r²SCAN with spin–orbit coupling gives Tl2SeBr4Cl2 (space group I4/mmm, #139) a r2SCAN gap with SOC of 1.90 eV.
r²SCAN+rVV10 predicts that Rb2AcBiSe4 (space group P2/m) has a minimum Bi–Se interatomic distance of 2.99 angstrom, a minimum Ac–Se interatomic distance of 3.09 angstrom and a minimum Rb–Se interatomic distance of 3.40 angstrom.
r²SCAN+rVV10 gives PbEu2SnTe4 (space group P4/mmm, #123) a formation energy of -1.17 eV atom⁻¹.
r²SCAN+rVV10 gives Y4IrTe2Se (space group P2/m) a 4d-projected electron count per Y site in the occupied bands of 2.0, an occupied Y 4d band center relative to the Fermi level of -3.03 eV, a 5d-projected electron count per Ir site in the occupied bands of 8.1, an occupied Ir 5d band center relative to the Fermi level of -2.68 eV, a 5s-projected electron count per Te site in the occupied bands of 1.7 and an occupied Te 5s band center relative to the Fermi level of -12.14 eV.
DFT (r2SCAN) predicts that Cs2Hg3CdF12 (space group R-3m) has a formation energy of -1.91 eV atom⁻¹.
DFT (r2SCAN) gives Y11Pd4Zn9 (space group Cmmm, #65) a Fermi-level density of states of 0.70 per eV per atom.
r²SCAN+rVV10 predicts that C9H15ClN2O3 (space group P21, #4) has a mean atomic volume of 9.3 Å3/atom.
DFT (r2SCAN) predicts that MoNi2Rh6 (space group C2/m, #12) has an avg. Bader charge (Mo) of 1.01 e, an avg. Bader charge (Ni) of 0.08 e and an avg. Bader charge (Rh) of -0.19 e.
DFT (r2SCAN) predicts that YPd4Ge2 (space group P42/mnm) has a modulus of elasticity in shear of 40.0 GPa, a modulus of elasticity of 110 GPa, a Poisson's coefficient ν of 0.37, a density of 9.19 g/cc, a bulk modulus B of 144 GPa and a universal anisotropy index A^U of 1.0.
r²SCAN+U predicts that K3Np(PO4)2 (space group P21/m) has a hull distance of 0.0 meV per atom and a density of 4.47 g/cc.
r²SCAN+rVV10 predicts that K3PaPu3Se8 (space group R-3m) has a magnetic moment per atom of 1.07 μ_B/atom.
DFT (r2SCAN) gives Ba2PdZn3 (space group Fmmm) a mean atoms-in-molecules (AIM) basin volume for Ba of 29.0 Å³, a mean atoms-in-molecules (AIM) basin volume for Pd of 30.3 Å³ and a mean atoms-in-molecules (AIM) basin volume for Zn of 25.3 Å³.